| compound | symmetry | system | method | remark | result |
|---|---|---|---|---|---|
| Sn2Al2FeMn | P-4m2, No. 115 | ε_biax = -3.6% in the (001) plane | r2SCAN+rVV10 | - | net spin moment 0.77 μB per atom |
| GeSi4C | Imm2, No. 44 | - | PW91 | doubtful: it includes the strain energy of another functional's geometry | E_form 0.31 eV/atom |